LDA run on purple plague (AuAl2) [Fm-3m, no. 225], Li_Al center, sublattice concentration 1/32 (remark: doubtful) finished: D(E) averaged from about 0.4 eV below to about 0.4 eV above E_F = 0.351 states/eV per atom
r2SCAN run on Pb2SeTe [I41/amd, no. 141], neutral Se_Pb center, 32-atom cell, μ_i = μ_i(pure element) finished: formation enthalpy = 2.33 eV
r2SCAN run on SrPbSe2(110) slab [P4/mmm, no. 123], 15.4-Å-thick slab finished: E_vac − E_VBM = 4.40 eV
PET-MAD-S 1.6 (machine-learned potential) run on Sc2InS4 [I41/amd, no. 141], neutral V_In center, 28-atom cell, μ_i = μ_i(pure element) finished: formation enthalpy = -0.61 eV
mBEEF run on MgHg4SeTe4(010) slab [Imm2, no. 44], 9.1-Å-thick slab (remark: doubtful: the cells may differ in a second way, such as a distortion that only some of them made, so their differences needn't come from the stated change) finished: E_vac − E_VBM = 5.42 eV
WC run on AlYO3 [C2/m, no. 12] (remark: doubtful: it includes the strain energy of another functional's geometry) finished: formation enthalpy = -3.35 eV/atom; vs measured: AlYO3 (perovskite, Pnma): formation enthalpy = -1813.4 kJ/mol (298 K)
LDA run on Sn3Ge2Se10 [P-3m1], Pb substituting for Sn (site 2 of 2), 1 in 9 (remark: doubtful: it includes the strain energy of another functional's geometry) finished: substitution energy E_sub = 0.80 eV
HSE06 run on Sr2BaCd3Pb2Te8 [C2/m, no. 12] (remark: doubtful: it includes the strain energy of another functional's geometry) finished: alloy formation enthalpy from the P2/m parent compounds SrBa2PbTe4 and SrCd2PbTe4 = 36.34 meV per atom
PET-OMat-S (machine-learned potential) run on VCu3O6(100) slab [Cmc21, no. 36], 7.9-Å-thick slab finished: surface formation energy = 0.35 J/m^2
LDA run on SrCuMnTe3 [P21/m, no. 11] (remark: doubtful: it includes the strain energy of another functional's geometry) finished: formation enthalpy = -0.47 eV/atom
SevenNet-l3i5 (machine-learned potential) run on BaNiZnAs2 [I-4m2, no. 119] finished: frequency of the lowest Γ-point optical mode (negative values denote imaginary frequencies) = -39.39 1/cm
r2SCAN run on SiGe(110) slab [Fmmm, no. 69], d_slab = 12.7 Å, hydrogen termination finished: calculated minimum vertical band gap = 1.162 eV
r2SCAN run on cubic perovskite strontium stannate finished: bulk modulus = 166 GPa
WC run on TiVZn4(110) slab [P4/mmm, no. 123], 9.6-Å-thick slab (remark: doubtful) finished: net magnetization = 0.18 μ_B/atom
r2SCAN run on ZrNiCuSi2(100) slab [I-4m2, no. 119], 5.6-Å-thick slab finished: surface formation energy = 2.28 J/m^2
rVV10 run on Al2C(11-20) slab [P63/mmc, no. 194], 9.3-Å-thick slab finished: electron affinity = 4.20 eV
r2SCAN run on FeNi3 [Fmmm] finished: net magnetization = 1.29 μ_B/atom; vs measured: Fe0.25Ni0.75 (Pm-3m): saturation moment per atom = 1.22 μB (single crystal, 300 K, atomically ordered, volume magnetization)
r2SCAN+D3(BJ) run on AgS2 [Fmmm], Cd substituting for Ag, 1 in 10 finished: cell parameter a = 3.709 angstrom, b lattice parameter = 10.51 angstrom, unit cell dimension c = 12.76 angstrom, mean dopant–neighbour distance over the 4 closest atoms = 2.625 angstrom, atomic volume change ΔΩ/Ω_0 = 0.555 %
HSE06 run on La2Zn2AlIn [Cm, no. 8] finished: bulk modulus = 56 GPa
r2SCAN run on UAu2Al2(110) slab [Cmme, no. 67], 4.3-Å-thick slab (remark: not the ground state) finished: workfunction = 4.19 eV
PBEsol run on Ca3Mg2Ga [C2/m] finished: D(E) averaged from about 0.4 eV below to about 0.4 eV above E_F = 0.706 states/eV per atom
r2SCAN run on Co2Cu2Al [R-3m, no. 166] finished: elastic tensor component C33 = 369.5 GPa, elastic tensor component C44 = 68.88 GPa, Poisson's ratio (Voigt–Reuss–Hill average) = 0.303, longitudinal wave speed c_L in a polycrystal = 6.108 km/s, polycrystalline transverse sound velocity = 3.249 km/s, Debye characteristic temperature from elastic data = 482.2 K
r2SCAN+rVV10 run on scandium monoselenide(11-20) slab [P-6m2, no. 187], 16.3-Å-thick slab finished: D(E) averaged from about 0.2 eV below to about 0.2 eV above E_F = 0.957 states/eV per atom
r2SCAN run on TaCu3 [P4/mmm, no. 123] finished: cell parameter a = 2.837 angstrom, unit cell dimension c = 6.521 angstrom
PET-MAD-S 1.6 (machine-learned potential) run on LaIr2In2 [I4/mmm, no. 139] (remark: without LO-TO splitting) finished: top zone-centre optical mode = 195 1/cm
r2SCAN run on Ni3AgSn3(010) slab [Cm, no. 8], 4.1-Å-thick slab finished: workfunction = 4.52 eV
r2SCAN+rVV10 run on NaCr3O8 [C2/m, no. 12], P_O center (site 3 of 3), sublattice concentration 1/24 finished: calculated largest gap near E_F = 0.858 eV, calculated highest occupied to lowest unoccupied eigenvalue gap = 0.858 eV
vdW-DF-cx run on NaAg4Cl5(100) slab [I4/mmm, no. 139], 5.8-Å-thick slab (remark: doubtful: the cells may differ in a second way, such as a distortion that only some of them made, so their differences needn't come from the stated change) finished: E_vac − E_VBM = 5.20 eV
PBEsol run on TiRh5Zn2(100) slab [I4/mmm, no. 139], 5.9-Å-thick slab finished: D(E) averaged from about 0.2 eV below to about 0.2 eV above E_F = 1.064 states/eV per atom
MACE-MPA-0 (machine-learned potential) run on W4Mo2C3 [Cm, no. 8] finished: cell volume per atom = 12.7 A^3/atom
MACE-MPA-0 (machine-learned potential) run on SrAl5Ga [P4mm, no. 99] finished: formation enthalpy = -0.11 eV/atom
r2SCAN run on OsSbTe [P21/c, no. 14] finished: cell volume per atom = 22.5 A^3/atom